At the MACE-MPA-0 (machine-learned potential) level, Cu2Lu2STe3 (C2) (in the Cu2In2STe3 lattice) shows a lowest optical phonon at the zone centre (negative if imaginary) of 16.69 cm⁻¹.
At the SevenNet-l3i5 (machine-learned potential) level, Hf2ZrN (Immm) shows a lowest optical phonon at the zone centre (negative if imaginary) of 91.59 cm⁻¹.
According to HSE, Ni2CuAl3 (Cmmm) (at 5 GPa) has a lowest optical phonon at the zone centre (negative if imaginary) of 83.76 cm⁻¹.
According to PET-OMat-S+D3(BJ) (machine-learned potential), S (P3_221) (-0.75% axial strain in the [0001] direction) (remark: doubtful: it relaxed to a cell whose proportions differ from the given one's by over 8%) has a lowest optical phonon at the zone centre (negative if imaginary) of 49.15 cm⁻¹.
At the PET-OMat-S (machine-learned potential) level, LaPd3Au2 (P6/mmm) shows a lowest optical phonon at the zone centre (negative if imaginary) of -28.21 cm⁻¹.
At the r²SCAN level, ZrTaV2Ge2 (P4mm) shows a lowest optical phonon at the zone centre (negative if imaginary) of 91.17 cm⁻¹.
At the r²SCAN level, NiB (Cmcm) (-4.5% uniaxial strain along [010], other dimensions held) shows a lowest optical phonon at the zone centre (negative if imaginary) of 232.2 cm⁻¹.
According to GGA-PBEsol, Cs2WO2S2 (C2/c) has a lowest optical phonon at the zone centre (negative if imaginary) of 24.31 cm⁻¹, a mean electronic relative permittivity of 3.336 and a long-wavelength refractive index (mean over directions) of 1.827.
According to PET-OMat-S (machine-learned potential), RhPSe (P2_13) (external pressure of 10 GPa) has a lowest optical phonon at the zone centre (negative if imaginary) of 142.9 cm⁻¹.
At the rVV10 level, Te4As3PI4 (P3m1) (+2.4% strain along [1-100], no Poisson relaxation) shows a lowest optical phonon at the zone centre (negative if imaginary) of 55.03 cm⁻¹.
According to rVV10, MnAl (P4/mmm) (at 5 GPa) has a lowest optical phonon at the zone centre (negative if imaginary) of 348.1 cm⁻¹.
According to r²SCAN, Ti2Ru3Al (P4/mmm) has a lowest optical phonon at the zone centre (negative if imaginary) of 116.0 cm⁻¹.
At the MACE-MPA-0 (machine-learned potential) level, Lu4Se3O4 (Amm2) shows a lowest optical phonon at the zone centre (negative if imaginary) of 26.73 cm⁻¹.
According to N12, HgZnTe2 (I-42d) (external pressure of 1.5 GPa) has a lowest optical phonon at the zone centre (negative if imaginary) of 28.33 cm⁻¹.
At the GGA-PBEsol level, Sc2InAlN4 (P3m1) shows a lowest optical phonon at the zone centre (negative if imaginary) of 83.70 cm⁻¹, a mean electronic relative permittivity of 6.452, a mean lattice thermal conductivity at 300 K of 33.07 W/(m K), a lattice thermal conductivity across the c axis at 300 K of 39.71 W/(m K), a lattice thermal conductivity along the c axis at 300 K of 19.80 W/(m K) and a mean lattice thermal conductivity at 300 K with a single isotope of each element of 33.13 W/(m K).
At the BEEF-vdW level, In3AlAs3Sb (Pmm2) shows a lowest optical phonon at the zone centre (negative if imaginary) of 35.67 cm⁻¹.
According to PET-OMat-S (machine-learned potential), LaCuAu2 (I4/mmm) has a lowest optical phonon at the zone centre (negative if imaginary) of 45.16 cm⁻¹.
At the PET-OMAD-S (machine-learned potential) level, Ga3N2P (I-4m2) shows a lowest optical phonon at the zone centre (negative if imaginary) of 117.5 cm⁻¹.
At the SevenNet-0 (machine-learned potential) level, HfTaNbC3 (Imm2) shows a lowest optical phonon at the zone centre (negative if imaginary) of 81.54 cm⁻¹.
At the r²SCAN level, Hg2Mg2S3Se (Pmm2) shows a lowest optical phonon at the zone centre (negative if imaginary) of 24.17 cm⁻¹.
At the SevenNet-0 (machine-learned potential) level, Zr2Mo3Al (R-3m) shows a lowest optical phonon at the zone centre (negative if imaginary) of 82.61 cm⁻¹.
At the r²SCAN level, VCr2SiC4 (P3m1) shows a lowest optical phonon at the zone centre (negative if imaginary) of 124.2 cm⁻¹.
According to LDA, Ba2AgAs (R-3m) has a lowest optical phonon at the zone centre (negative if imaginary) of 65.85 cm⁻¹.
At the GFN1-xTB (tight binding) level, Si2Ge3C (Imm2) (external pressure of 5 GPa) shows a lowest optical phonon at the zone centre (negative if imaginary) of 56.71 cm⁻¹.